With r2SCAN, we obtain for Fe1 Os1 Si2 V4 in Pm a net magnetic moment of 0.00 μB per atom. With r2SCAN, we obtain for RbTaO2(SeO4) in P21/m a net magnetic moment of 0.00 μB per atom. Calculations on Cr1 O4 Rh1 Sr1 in P2_1/m with r2SCAN+U yield a net magnetic moment of 0.00 μB per atom. Calculations on O6 Rh1 Sb1 Sr2 in P2_1/c with r2SCAN+rVV10 yield a net magnetic moment of 0.00 μB per atom. With r2SCAN, we obtain for Lu1 N1 O1 Zn1 in P3m1 a net magnetic moment of 0.00 μB per atom. With r2SCAN+rVV10, we obtain for Cs1 S6 Ta3 in P-62m a net magnetic moment of 0.03 μB per atom. With r2SCAN, we obtain for Ga1 Te2 Ti4 V1 in I4/mcm a net magnetic moment of 0.00 μB per atom. Calculations on O3 Ta1 Tl1 in Fd-3m with r2SCAN yield a net magnetic moment of 0.00 μB per atom. With r2SCAN+U, we obtain for LiNiFe2F8 in P-1 a net magnetic moment of 0.58 μB per atom. With r2SCAN, we obtain for Os1 Sb1 Ta1 in F-43m a net magnetic moment of 0.00 μB per atom. Calculations on V4NiP in I422 with r2SCAN yield a net magnetic moment of 0.00 μB per atom. Calculations on As1 K1 O5 Tc1 in P-1 with r2SCAN yield a net magnetic moment of 0.00 μB per atom. Calculations on Au1 Na1 S2 in P-42_1m with r2SCAN yield a net magnetic moment of 0.00 μB per atom. With r2SCAN, we obtain for Cs1 O6 Pb2 Re1 in P2_1/m a net magnetic moment of 0.00 μB per atom. Calculations on F2 H1 I1 Si1 in P2_1 with r2SCAN+D4 yield a net magnetic moment of 0.00 μB per atom. Calculations on Ca1 Li1 P1 in P6_3/mmc with r2SCAN yield a net magnetic moment of 0.00 μB per atom. Calculations on KZn4SbAs2 in P4/mmm with r2SCAN yield a net magnetic moment of 0.00 μB per atom. Calculations on Cu1 La1 O1 S1 in P4/nmm with r2SCAN yield a net magnetic moment of 0.00 μB per atom. With r2SCAN, we obtain for ThNbN2 in R-3m a net magnetic moment of 0.00 μB per atom. With HSEsol, we obtain for rock salt SrO a net magnetic moment of 0.00 μB per atom. Calculations on K2 Te2 Zn1 in Ibam with PBE yield a net magnetic moment of 0.00 μB per atom. Calculations on Al1 K1 S4 Si1 in I-4 with r2SCAN yield a net magnetic moment of 0.00 μB per atom. Calculations on As2 Hg1 K4 in R-3m with HSE06 yield a net magnetic moment of 0.00 μB per atom. Calculations on Pt5 Ti3 in Ibam with PBE yield a net magnetic moment of 0.00 μB per atom. Calculations on BeB3 in Ima2 with r2SCAN yield a net magnetic moment of 0.00 μB per atom. Calculations on B1 Cs3 O3 in Cmcm with PBE yield a net magnetic moment of 0.00 μB per atom. With r2SCAN, we obtain for CuMo3S3 in P63/mmc a net magnetic moment of 0.00 μB per atom. With PBE0, we obtain for cubic perovskite CsMgF3 a net magnetic moment of 0.00 μB per atom. Calculations on KNiCl3 in Imma with r2SCANh yield a net magnetic moment of 0.00 μB per atom. Calculations on Cs2LiMnH6 in P-3m1 with r2SCAN (remark: the magnetic order is undecided) yield a net magnetic moment of 0.00 μB per atom. Calculations on Cl1 Fe1 H1 O1 in C2/m with r2SCAN+rVV10 yield a net magnetic moment of 0.00 μB per atom. Calculations on K3PdBi in Cmcm with r2SCAN yield a net magnetic moment of 0.00 μB per atom.